formula	space group	method	wavelength of the reflectance dip [nm]	R at the reflectance dip [%]
InIrBaGe	P4/nmm	DFT (r2SCAN)	420	34